Calculated properties

According to r²SCAN, the (10-11) surface plane of Ba2 Mg17 (R-3m) (outermost layer Mg, subsurface BaMg<sub>2</sub> and, on the other side, outermost layer BaMg<sub>2</sub>, subsurface 2 Mg) has a mean specific surface energy of 0.66 J m-2 and a mean tensile surface stress averaged over in-plane directions of 0.1 N/m.
At the r2SCAN+rVV10 level, Ag3 Br8 Sb1 (R-3m) shows a d<sub>NN</sub>(Ag–Br) of 2.67 angstrom and a d<sub>NN</sub>(Sb–Br) of 2.74 angstrom.
At the HSE06 level, the (01-12) surface plane of Ca1 Ni4 O8 (R-3m) (outermost layer O, subsurface O and 2 Ni, from the bulk band edges) shows an electron affinity χ of 5.5 eV.
At the r²SCAN level, the (0001) surface plane of Au2 Ga2 Mg1 Sr1 (P-3m1) (outermost layer Ga, subsurface Au and, on the other side, outermost layer Sr, subsurface Ga) shows a mean specific surface energy of 0.96 J m-2 and a mean tensile surface stress averaged over in-plane directions of 0.1 N/m.
According to HSE06, Ge on Si's site next to Si on C's site in 4H-SiC (P63mc) (remark: Ge_Si–Si_C(0) can rearrange into a lower defect) has an association energy (isolated defects minus complex) for Ge<sub>Si</sub><sup>0</sup> + Si<sub>C</sub><sup>0</sup> -> (Ge<sub>Si</sub>-Si<sub>C</sub>)<sup>0</sup> of 0.10 eV.
At the r2SCAN+rVV10 with HSE06 band edges level, F on O's site in K5AgO2S (P4/mmm) shows a FWHM at 300 K of the luminescence from hole capture by a centre of charge 0 of 0.45 eV.
At the r2SCAN+rVV10 level, the (100) surface plane of C<sub>3</sub>H<sub>8</sub>Cl<sub>5</sub>N<sub>2</sub>NaO<sub>2</sub>Os (P-1) (outermost layer H, subsurface H, C (out of CHN), N (out of HNClO), Cl, C, HClO (out of HNClO), H, HN (out of CHN), C, NaOs and H) shows an average surface stress (f<sub>xx</sub> + f<sub>yy</sub>)/2 (positive in tension) of 0.0 N/m.
According to r²SCAN, the (110) surface plane of half-Heusler HfPdSn (outermost layer HfPdSn, subsurface HfPdSn) has an average surface stress (f<sub>xx</sub> + f<sub>yy</sub>)/2 (positive in tension) of 1.6 N/m.